DFT results

zinc-blende GaP [F-43m], vacancy of Ga next to a vacancy of P, in its lowest form at each charge
functional: hybrid DFT (HSE06)
remark: not checked against measurements
shift of the defect formation energy on -1.5% hydrostatic volume change, q = +1, Fermi level pinned at the valence band maximum: 29 meV
shift of the defect formation energy on +1.5% hydrostatic volume change, q = +1, Fermi level pinned at the valence band maximum: -52 meV
formation energy shift for q = +1 at EF = EV under +2% in-plane biaxial strain on (001), energetically preferred orientation: -58 meV
change in defect formation energy at -1% strain under uniaxial stress along [110] for charge state +1, most favorable orientation, Fermi level at the VBM: 40 meV
change in defect formation energy at +1% strain under uniaxial stress along [110] for charge state +1, most favorable orientation, Fermi level at the VBM: -31 meV

a-Si3N4 with NH2 and NH surface densities of 4.3 and 4.3 nm⁻², band of the bend of NH bonded to two Si (the highest in wavenumber of 3 such; one mode per cell), 1.2 nm² cell
functional: rev-vdW-DF2
remark: not checked against measurements; one small patch, and a learned potential made the glass
IR intensity per cell with the field normal to the surface: 1.6 km/mol

wurtzite GaN [P63mc], vacancy of Ga next to a vacancy of N, in its lowest form at each charge
functional: DFT (r2SCAN)
remark: not checked against measurements
lowest principal value of the elastic dipole tensor for q = -2, EF = E_VBM (positive = expansive): -5.9 eV
elastic dipole tensor, middle principal component, q = -2, EF at VBM, positive if the defect expands the lattice: -5.9 eV
largest elastic dipole eigenvalue at charge -2, Fermi energy at the valence-band maximum (positive if the lattice expands): 2.2 eV

uncovered (0001) face of cobalt, surface Co atom (bonded to 9 Co; level with the surface's top heavy atom; one of 16 alike)
functional: r2SCAN ΔSCF on r2SCAN+rVV10 geometries
remark: about the mean of a spin-split line
XPS chemical shift of Co 2p3/2 from the substrate component: -0.13 eV
initial-state Co 2p3/2 chemical shift referenced to the substrate signal: -0.15 eV
final-state relaxation term in BE(Co 2p3/2) − BE(substrate Co 2p3/2): 0.02 eV